Calculated properties

crystal  space group  theory  remark  result  measured
ferroelectric LiNbO3  R3c  GGA-PBEsol  -  ε_∞ (isotropic average) 5.482; isotropically averaged refractive index n(λ → ∞) 2.341; linear birefringence (e-ray index minus o-ray index) -0.036  electronic permittivity = 4.5 (single crystal, at 1060 nm, square of refractive index at 1.06 um), refractive index = 2.2 (at 1550 nm), size of the birefringence = 0.0919 (single crystal, at 600 nm)
Ge2N4Sn  R3m, #160  r²SCAN  doubtful  ε_∞ (isotropic average) 7.279  -
Na4MoWO8  F-43m  PBEsol+U  -  ε_∞ (isotropic average) 2.897; isotropically averaged refractive index n(λ → ∞) 1.702; linear birefringence (e-ray index minus o-ray index) 0.000  -
Nowotny–Juza lithium zinc phosphide  -  DFT-LDA  doubtful  ε_∞ (isotropic average) 10.05; isotropically averaged refractive index n(λ → ∞) 3.170  -
HfO3Zn  R3c, #161  GGA-PBEsol  -  ε_∞ (isotropic average) 4.762; isotropically averaged refractive index n(λ → ∞) 2.182; linear birefringence (e-ray index minus o-ray index) -0.027  -
H6Na2O10SSe  P1, #1  GGA-PBEsol  -  ε_∞ (isotropic average) 2.334; isotropically averaged refractive index n(λ → ∞) 1.528  -
AsLi2Mg2P  P-4m2, #115  GGA-PBEsol  doubtful  ε_∞ (isotropic average) 7.445; isotropically averaged refractive index n(λ → ∞) 2.729  -
CGeO2Si  C222_1, #20  PBE+D3(BJ)  -  ε_∞ (isotropic average) 4.386; isotropically averaged refractive index n(λ → ∞) 2.094  -